Computed values

[r2SCAN+rVV10] monoclinic In3Tl2NaCl6 in No. 12: electron effective mass at 17° from [10−1] = 0.27 m0, electron m* (∥ b) = 0.60 m0, electron effective mass at 13° from [101] = 0.89 m0
[r2SCAN+rVV10] triclinic C10H10FeN4O10 in No. 2: electron effective mass at 9° from [110] = 5.9 m0, electron effective mass at 15° from c* = 9.2 m0, electron effective mass at 17° from [1−10] = 11 m0
[r2SCAN+rVV10] tetragonal AgBaTeCl in No. 129: conduction-band effective mass parallel to the ab plane = 0.27 m0, electron effective mass along the c axis = 0.90 m0
[r2SCAN+U] monoclinic Mn5Si2O10 in No. 14: electron effective mass at 8° from the c axis = 8.1 m0, electron m* (∥ b) = 9.3 m0, electron eff. mass (8° off the (100) normal) = 17 m0
[r²SCAN] Li2PdP4O12 in P-1: electron effective mass at 16° from [1−10] = 12 m0
[r²SCAN] monoclinic MoCa3O6 in No. 12: electron m* (∥ b) = 0.82 m0, electron effective mass at 8° from the c axis = 1.4 m0, electron eff. mass (8° off the (100) normal) = 5.9 m0
[r²SCAN] K2IrBr2F4 in C2/m: electron m* (∥ b) = 20 m0
[r²SCAN] monoclinic Co2Ca5N6 in No. 15: electron effective mass at 8° from c* = 3.8 m0, electron m* (∥ b) = 4.6 m0, me* at 8° from a = 10 m0